DFT results

Calculations on Hg₀.₁₂₅Cd₀.₁₂₅Mg₀.₇₅Te/Hg₀.₃₁₂₅Mg₀.₆₈₇₅Se₀.₃₁₂₅Te₀.₆₈₇₅ grown on Zn₀.₁₈₇₅Cd₀.₈₁₂₅Te(001) with HSE06+SOC yield a ΔE_c (Hg₀.₃₁₂₅Mg₀.₆₈₇₅Se₀.₃₁₂₅Te₀.₆₈₇₅ relative to Hg₀.₁₂₅Cd₀.₁₂₅Mg₀.₇₅Te) of -0.584 eV, a ΔE_v (Hg₀.₁₂₅Cd₀.₁₂₅Mg₀.₇₅Te relative to Hg₀.₃₁₂₅Mg₀.₆₈₇₅Se₀.₃₁₂₅Te₀.₆₈₇₅) of -0.0988 eV, a calculated E_g(Hg₀.₁₂₅Cd₀.₁₂₅Mg₀.₇₅Te) of 2.23 eV and a calculated E_g(Hg₀.₃₁₂₅Mg₀.₆₈₇₅Se₀.₃₁₂₅Te₀.₆₈₇₅) of 1.55 eV. Calculations on Pm-3m ScPt(110) on Cmc21 Ca3Ti2O7(100) with r2SCAN+rVV10 yield a shortest film–substrate distance of 1.97 Å and a dipole-induced potential shift at the interface of 2.11 eV. Calculations on a hexagonal TaB₂(101̄2)/trigonal SrMg₂N₂(101̄1) stack, fit 3 with r2SCAN+rVV10 yield a shortest film–substrate distance of 1.99 Å and a dipole-induced potential shift at the interface of 2.75 eV. With HSE06 with spin-orbit coupling where it matters, at 300 K, we obtain for Be2Pb2AsP3 (space group C2) an electron density-of-states effective mass (HSE06) of 0.52 m_0. With r2SCAN+rVV10, we obtain for a tetragonal Pt₂Si(101)/orthorhombic Ba₂ZnBi₂(110) stack (remark: this method failed a lab check: work of separation) a work of interfacial separation of 1.17 J/m². Calculations on P4/mbm Nb3B2(100) on P21/c La2SiO5(010) with r2SCAN+rVV10 (remark: this method failed a lab check: work of separation) yield a work of interfacial separation of 1.63 J/m². With r2SCAN+rVV10, we obtain for a cubic InP(110)/cubic CdS(110) stack a work of interfacial separation of 1.40 J/m², a shortest film–substrate distance of 2.52 Å and a dipole-induced potential shift at the interface of -0.205 eV. With r2SCAN+rVV10, we obtain for a cubic Ag(111)/triclinic Bi₄O₇(110) stack (remark: this method failed a lab check: work of separation) a work of interfacial separation of 0.720 J/m². Calculations on a tetragonal Ti₅Si₄(001)/tetragonal LaOF(001) stack with r2SCAN+rVV10 (remark: this method failed a lab check: work of separation) yield a work of interfacial separation of 1.75 J/m². With r2SCAN+rVV10 with HSE06 band edges, we obtain for a monoclinic MgWO₄(110)/HfO₂(110) [Pca2₁] stack a ΔE_v (MgWO₄ relative to HfO₂) of -0.512 eV and a ΔE_c (MgWO₄ relative to HfO₂) of -1.74 eV. With HSE06 with r2SCAN's spin-orbit shift, we obtain for a vertical CdCl₂/MoSi₂N₄ heterostructure of monolayers a calculated E_g(MoSi₂N₄) of 2.40 eV and a calculated E_g(CdCl₂) of 5.39 eV. Calculations on a cubic Pt(111)/orthorhombic Fe₃Al₂Si₄(010) stack with r2SCAN+rVV10 yield a work of interfacial separation of 4.76 J/m², a shortest film–substrate distance of 2.29 Å and a work function of Pt minus that of Fe₃Al₂Si₄ of 0.764 eV. With r2SCAN+rVV10, we obtain for a tetragonal Ta₃B₂(100)/tetragonal TiAlN₂(001) [rock salt (100)] stack a work of interfacial separation of 2.79 J/m², a shortest film–substrate distance of 2.10 Å and a work function of Ta₃B₂ minus that of TiAlN₂ of 1.66 eV. Calculations on P63/mmc MoS2(0001) on Pbcm PbO(100) with r2SCAN+rVV10 with HSE06 band edges yield a ΔE_v (MoS₂ relative to PbO) of 0.0631 eV and a ΔE_c (MoS₂ relative to PbO) of -1.39 eV. Calculations on a hexagonal CoSn(101̄0)/trigonal CaZn₂P₂(101̄1) stack with r2SCAN+rVV10 yield a shortest film–substrate distance of 2.29 Å and a dipole-induced potential shift at the interface of 0.939 eV. With r2SCAN+rVV10, we obtain for a rhombohedral KPrO₂(0001)/cubic SrF₂(111) stack a work of interfacial separation of 0.167 J/m², a shortest film–substrate distance of 2.83 Å and a dipole-induced potential shift at the interface of -0.0323 eV. With r2SCAN+rVV10, we obtain for a cubic NbN(100)/TiSi₂(010) [Cmcm] stack a work of interfacial separation of 2.83 J/m², a shortest film–substrate distance of 1.84 Å and a work function of NbN minus that of TiSi₂ of -0.948 eV. With r2SCAN+rVV10 with HSE06 band edges, we obtain for P6/mmm YCu5(0001) on R-3 BaSnF6(11-20) (remark: this method failed a lab check: a barrier's change between two metals on one substrate) an electron barrier height of 0.433 eV and a hole barrier height of 7.32 eV. Calculations on the (101̄) surface plane of monoclinic O₆Sc₃Y (space group P2₁/m) with DFT-r2SCAN yield a surface energy γ of 1.5 J/m². Calculations on C2/c V2Se9(110) on Pm-3m BaSnO3(100) with r2SCAN+rVV10 yield a work of interfacial separation of 0.697 J/m², a shortest film–substrate distance of 1.68 Å and a dipole-induced potential shift at the interface of 0.480 eV. With r2SCAN+rVV10 with HSE06 band edges, we obtain for a cubic TlBr(100)/hexagonal MoSe₂(0001) stack a ΔE_v (TlBr relative to MoSe₂) of 0.196 eV and a ΔE_c (TlBr relative to MoSe₂) of 0.645 eV. With r2SCAN+rVV10, we obtain for a monoclinic SrAl₄O₇(001)/cubic BN(110) stack a work of interfacial separation of 1.60 J/m², a shortest film–substrate distance of 1.45 Å and a dipole-induced potential shift at the interface of -1.84 eV. With r2SCAN+rVV10, we obtain for P4mm PbTiO3(100) on Pnma SrHfO3(010) a work of interfacial separation of 3.07 J/m², a shortest film–substrate distance of 1.91 Å and a dipole-induced potential shift at the interface of 2.01 eV. Calculations on a tetragonal Ga₂AsP(100) [zincblende (110)]/orthorhombic Sb₂S₃(101) stack, fit 3 with r2SCAN+rVV10 yield a work of interfacial separation of 0.334 J/m², a shortest film–substrate distance of 2.51 Å and a dipole-induced potential shift at the interface of 0.583 eV.